Simulation summary

Task: estimate the LAK on r2SCAN geometries result for Si3Ge (P-4m2) with N on 0.694% of the Si sites (2.5×10²⁰ cm⁻³) (ordered alloy, periodic array of neutral dopants, site beside 4 Si, at the undoped r2SCAN lattice, site symmetry m, no spin-orbit coupling) (remark: not checked against measurements).
Answer: N character at the bottom of the conduction band 0.0 % and CBM exchange splitting ΔE<sub>ex</sub> (minority − majority) 0.004 eV